Calculated properties

PBE predicts that InAsF4 (Cmmm) (remark: doubtful: it includes the strain energy of another functional's geometry) has an E_form of -1.83 eV atom⁻¹.
MS2 predicts that Ge3Ga2Te6 (R3m) has a N(E) within ~0.4 eV of E_F of 0.307 states/eV per atom.